Computed values

| Formula | Space group | System | measured | Theory | Remark | Result |
|---|---|---|---|---|---|---|
| Pb2B2O5 | P1, #1 | - | - | hybrid DFT (HSE06) | - | calculated bandgap energy 3.76 eV |
| SnZnBaS4 | Fdd2, #43 | - | - | DFT (r2SCAN) | - | G 18 GPa; Young's modulus (Y) 46 GPa |
| ScNi4Ge2 | P42/mnm | interstitial Be | - | DFT (r2SCAN) | with the framework broken | binding energy of a single interstitial Be atom -0.81 eV |
| Cd2Ge2AsP3 | C2 | (40-1) surface | - | DFT (r2SCAN) | - | E_surf 0.73 J/m^2 |
| AuCu3-type UGe3 | - | - | formation enthalpy = -25.5 kcal/mol, or -0.276 eV/atom (298 K) | r²SCAN+rVV10 | - | E_form -0.33 eV/atom |
| Fe12CoGe3 | Pm-3m | - | - | DFT (r2SCAN) | - | largest atom-resolved magnetic moment 2.91 Bohr magnetons; magnetization 2.00 T; absolute value of the spin polarization at EF 50 %; energy gain of the FM state over the most stable alternative spin configuration 75 meV per magnetic atom |
| TaHf2C3 | Pnma, #62 | - | - | DFT (r2SCAN) | - | total magnetic moment per atom 0.00 Bohr magnetons per atom |
| Cu3Ag | P4/nmm | - | - | r²SCAN, from the elastic constants | - | longitudinal sound velocity vl (polycrystalline average) 4.40 km/s; transverse elastic wave velocity vt of the polycrystalline material 1.88 km/s; Debye temperature θD calculated from elastic constants 277 K |
| CuRuGe24Si32P6 | P1, #1 | - | - | DFT (r2SCAN) | - | total magnetic moment per atom 0.00 Bohr magnetons per atom |
| Zr3C2 | C2/m, #12 | - | - | DFT (r2SCAN) | - | total magnetic moment per atom 0.00 Bohr magnetons per atom |
| Sc2Sr3O6 (101) | I4/mmm, #139 | - | - | DFT (r2SCAN) | - | E_surf 0.85 J/m^2 |
| Au3Pd6Te | P2_1/m, #11 | - | - | DFT (r2SCAN) | - | E_form -0.17 eV/atom |
| orthorhombic CrPrO3 (100) | - | - | - | r²SCAN+rVV10 | 4f levels left out | electron affinity (semilocal DFT) 2.75 eV; semilocal IP 5.22 eV |
| YLa3O6 | R-3, #148 | - | - | DFT (r2SCAN) | - | density 5.71 g/cm^3; energy relative to competing phases 4 meV per atom; cohesive energy of the solid 7.02 eV/atom |
| Rb2NaCeBr6 | Fm-3m | - | - | hybrid DFT (HSE06) | - | calculated minimum direct energy gap 4.62 eV |
| beta-HgS | F-43m | - | - | HSE06+D3 | - | total magnetic moment per atom 0.00 Bohr magnetons per atom |